Computed values

crystal, symmetry, case, theory, remark, result
GeHf4N2P, "P-6m2, No. 187", "neutral interstitial He atom, 32-atom supercell, referenced to the pure elements", DFT (LDA), doubtful: it includes the strain energy of another functional's geometry, defect formation enthalpy ΔHf 2.43 eV
Cs2CuAgO2, Fmmm, -, DFT-PBEsol, -, isotropic shear modulus μ (Hill approximation) 9.05 GPa; VRH Young's modulus 24.28 GPa; highest Gamma-point phonon wavenumber of the calculated cell 610.8 cm-1; CsAgO–CsCuO mixing energy (I4/mmm endmembers as reference) -6.259 meV atom⁻¹; Hill-averaged Poisson ratio 0.341; longitudinal wave speed cL in a polycrystal 2.687 km s⁻¹
NbSiV, "Pnma, No. 62", "(001) surface plane, film 15.7 angstroms in thickness", HSEsol, -, D(E) averaged from about 0.2 eV below to about 0.2 eV above EF 0.397 states/eV per atom
Bi2O9Si3, "P63/m, No. 176", "Bi-site Be, on 1 of 4 sublattice sites", DFT-PBEsol, -, calculated width of the largest electronic gap close to EF 4.272 eV; calculated ε(lowest unoccupied) − ε(highest occupied) 0.000 eV